HSE06 with spin–orbit coupling run on rhombohedral Sb2SiTe4 (space group No. 166), negative charge carriers (e⁻) finished: Seebeck coefficient at 600 K (doping 1e+18 per cm³) = -5 μV/K
HSE06 with spin–orbit coupling run on rhombohedral VFe4AlSi2 (space group No. 166), holes finished: Seebeck coefficient at 600 K (doping 1e+18 per cm³) = 682 μV/K, Seebeck coefficient at 600 K (doping 1e+19 per cm³) = 485 μV/K, Seebeck coefficient at 600 K (doping 1e+20 per cm³) = 292 μV/K, Seebeck coefficient at 600 K (doping 1e+21 per cm³) = 126 μV/K
r2SCAN with spin–orbit coupling run on BaCaMgBi2 (space group Cmc21), holes (remark: The undoped crystal's own electrons and holes change the coefficient by 10 μV/K or more up to 10¹⁸ per cm³ at 300 K, up to 10¹⁹ at 600 K and up to 10²⁰ at 900 K, and the second set's often at heavier doping and lower temperature too. Those values, of which some even have their sign reversed, hang on the gap, and on giving electrons and holes the same relaxation time. r2SCAN usually makes a gap too narrow. HSE06 gives these bands a gap of 0.11 eV) finished: Seebeck coefficient at 600 K (doping 1e+18 per cm³) = 16 μV/K
HSE06 with spin–orbit coupling run on tetragonal NaZnAs (space group No. 129), negative charge carriers (e⁻) finished: Seebeck coefficient at 600 K (doping 1e+18 per cm³) = -362 μV/K, Seebeck coefficient at 600 K (doping 1e+19 per cm³) = -212 μV/K, Seebeck coefficient at 600 K (doping 1e+20 per cm³) = -124 μV/K
HSE06 with spin–orbit coupling run on monoclinic NH4La(SO4)2 (space group No. 11), negative charge carriers (e⁻) finished: Seebeck coefficient at 600 K (doping 1e+20 per cm³) = -310 μV/K, Seebeck coefficient at 600 K (doping 1e+21 per cm³) = -141 μV/K
HSE06 with spin–orbit coupling run on cubic MgTiIrGa (space group No. 216), negative charge carriers (e⁻) finished: Seebeck coefficient at 600 K (doping 1e+18 per cm³) = -796 μV/K, Seebeck coefficient at 600 K (doping 1e+19 per cm³) = -598 μV/K, Seebeck coefficient at 600 K (doping 1e+20 per cm³) = -401 μV/K, Seebeck coefficient at 600 K (doping 1e+21 per cm³) = -216 μV/K
r2SCAN with spin–orbit coupling run on hexagonal BaZnSn (space group No. 194), negative charge carriers (e⁻) (remark: The undoped crystal's own electrons and holes change the coefficient by 10 μV/K or more up to 10²¹ per cm³ at 300 K, up to 10²¹ at 600 K and up to 10²¹ at 900 K, and the second set's often at heavier doping and lower temperature too. Those values hang on the overlap, and on giving electrons and holes the same relaxation time. r2SCAN can close a real gap) finished: Seebeck coefficient at 600 K (doping 1e+18 per cm³) = -9 μV/K
HSE06 with spin–orbit coupling run on half-Heusler ZrCoBi, holes finished: Seebeck coefficient at 600 K (doping 1e+18 per cm³) = 653 μV/K, Seebeck coefficient at 600 K (doping 1e+19 per cm³) = 456 μV/K, Seebeck coefficient at 600 K (doping 1e+20 per cm³) = 269 μV/K, Seebeck coefficient at 600 K (doping 1e+21 per cm³) = 145 μV/K
HSE06 with spin–orbit coupling run on orthorhombic Y3AlC3 (space group No. 51), negative charge carriers (e⁻) finished: Seebeck coefficient at 600 K (doping 1e+21 per cm³) = 1 μV/K
HSE06 with spin–orbit coupling run on orthorhombic Pd2Sb (space group No. 36), holes finished: Seebeck coefficient at 600 K (doping 1e+18 per cm³) = -1 μV/K, Seebeck coefficient at 600 K (doping 1e+19 per cm³) = -1 μV/K, Seebeck coefficient at 600 K (doping 1e+20 per cm³) = -1 μV/K, Seebeck coefficient at 600 K (doping 1e+21 per cm³) = 4 μV/K
HSE06 with spin–orbit coupling run on trigonal Zn5Se4S (space group No. 156), negative charge carriers (e⁻) finished: Seebeck coefficient at 600 K (doping 1e+18 per cm³) = -341 μV/K, Seebeck coefficient at 600 K (doping 1e+19 per cm³) = -156 μV/K, Seebeck coefficient at 600 K (doping 1e+20 per cm³) = -51 μV/K
HSE06 with spin–orbit coupling run on α-PbO2 (space group Pbcn), holes finished: Seebeck coefficient at 600 K (doping 1e+18 per cm³) = -155 μV/K, Seebeck coefficient at 600 K (doping 1e+19 per cm³) = -4 μV/K, Seebeck coefficient at 600 K (doping 1e+20 per cm³) = 344 μV/K, Seebeck coefficient at 600 K (doping 1e+21 per cm³) = 191 μV/K
HSE06 with spin–orbit coupling run on 19H-SiC (space group P3m1), holes finished: Seebeck coefficient at 600 K (doping 1e+18 per cm³) = 698 μV/K, Seebeck coefficient at 600 K (doping 1e+19 per cm³) = 499 μV/K
HSE06 with spin–orbit coupling run on hexagonal Ga2S3, negative charge carriers (e⁻) finished: Seebeck coefficient at 600 K (doping 1e+18 per cm³) = -424 μV/K, Seebeck coefficient at 600 K (doping 1e+19 per cm³) = -233 μV/K, Seebeck coefficient at 600 K (doping 1e+20 per cm³) = -91 μV/K
HSE06 with spin–orbit coupling run on monoclinic Pb5Zr4TiO15 (space group No. 8), holes finished: Seebeck coefficient at 600 K (doping 1e+18 per cm³) = 628 μV/K, Seebeck coefficient at 600 K (doping 1e+19 per cm³) = 431 μV/K, Seebeck coefficient at 600 K (doping 1e+20 per cm³) = 243 μV/K, Seebeck coefficient at 600 K (doping 1e+21 per cm³) = 101 μV/K
HSE06 with spin–orbit coupling run on cubic TiRuRhGa (space group No. 216), holes finished: Seebeck coefficient at 600 K (doping 1e+18 per cm³) = 15 μV/K, Seebeck coefficient at 600 K (doping 1e+19 per cm³) = 44 μV/K, Seebeck coefficient at 600 K (doping 1e+20 per cm³) = 108 μV/K
r2SCAN with spin–orbit coupling run on hexagonal WMo3Se8 (space group No. 187), negative charge carriers (e⁻) (remark: The undoped crystal's own electrons and holes change the coefficient by 10 μV/K or more up to 10¹⁸ per cm³ at 900 K, and the second set's often at heavier doping and lower temperature too. Those values hang on the gap, and on giving electrons and holes the same relaxation time. r2SCAN usually makes a gap too narrow) finished: Seebeck coefficient at 600 K (doping 1e+18 per cm³) = -687 μV/K, Seebeck coefficient at 600 K (doping 1e+19 per cm³) = -490 μV/K, Seebeck coefficient at 600 K (doping 1e+20 per cm³) = -297 μV/K
HSE06 with spin–orbit coupling run on cubic NaBa4B3N6 (space group No. 229), negative charge carriers (e⁻) finished: Seebeck coefficient at 600 K (doping 1e+18 per cm³) = -525 μV/K, Seebeck coefficient at 600 K (doping 1e+19 per cm³) = -334 μV/K, Seebeck coefficient at 600 K (doping 1e+20 per cm³) = -189 μV/K, Seebeck coefficient at 600 K (doping 1e+21 per cm³) = -99 μV/K
r2SCAN with spin–orbit coupling run on monoclinic KLiYF5 (space group No. 14), negative charge carriers (e⁻) finished: Seebeck coefficient at 600 K (doping 1e+21 per cm³) = -24 μV/K
HSE06 with spin–orbit coupling run on LiHC2O2 (space group P-1), holes finished: Seebeck coefficient at 600 K (doping 1e+18 per cm³) = 765 μV/K, Seebeck coefficient at 600 K (doping 1e+19 per cm³) = 567 μV/K, Seebeck coefficient at 600 K (doping 1e+20 per cm³) = 368 μV/K, Seebeck coefficient at 600 K (doping 1e+21 per cm³) = 163 μV/K
HSE06 with spin–orbit coupling run on monoclinic SrLa2F8 (space group No. 8), negative charge carriers (e⁻) finished: Seebeck coefficient at 600 K (doping 1e+18 per cm³) = -561 μV/K, Seebeck coefficient at 600 K (doping 1e+19 per cm³) = -364 μV/K, Seebeck coefficient at 600 K (doping 1e+20 per cm³) = -179 μV/K, Seebeck coefficient at 600 K (doping 1e+21 per cm³) = -53 μV/K
HSE06 with spin–orbit coupling run on tetragonal La2Cu2O2TeSe (space group No. 99), negative charge carriers (e⁻) finished: Seebeck coefficient at 600 K (doping 1e+18 per cm³) = -572 μV/K, Seebeck coefficient at 600 K (doping 1e+19 per cm³) = -377 μV/K, Seebeck coefficient at 600 K (doping 1e+20 per cm³) = -203 μV/K, Seebeck coefficient at 600 K (doping 1e+21 per cm³) = -105 μV/K
r2SCAN with spin–orbit coupling run on La4SiO8 (space group Pnma), electrons (remark: The electrons are so heavy that they may hop rather than move in bands, which the calculation assumes) finished: Seebeck coefficient at 600 K (doping 1e+18 per cm³) = -783 μV/K, Seebeck coefficient at 600 K (doping 1e+19 per cm³) = -584 μV/K, Seebeck coefficient at 600 K (doping 1e+20 per cm³) = -386 μV/K, Seebeck coefficient at 600 K (doping 1e+21 per cm³) = -186 μV/K
HSE06 with spin–orbit coupling run on hexagonal Al5C3N (space group No. 194), holes finished: Seebeck coefficient at 600 K (doping 1e+18 per cm³) = 722 μV/K, Seebeck coefficient at 600 K (doping 1e+19 per cm³) = 524 μV/K, Seebeck coefficient at 600 K (doping 1e+20 per cm³) = 328 μV/K, Seebeck coefficient at 600 K (doping 1e+21 per cm³) = 151 μV/K